With ωB97X-D3(BJ), we obtain for the product complex of the gas-phase oxygen transfer IrCp + N2O → IrOCp + N2 (triplet spin state) a spin density summed over the first reactant's atoms of 1.00.
With ωB97X-D3(BJ), we obtain for the prereactive complex in the gas-phase abstraction reaction of Br atoms with Ta(CH3)3Cl2 forming Ta(CH2)(CH3)2Cl2 and HBr (multiplicity: doublet) a spin density summed over the first reactant's atoms of 0.35.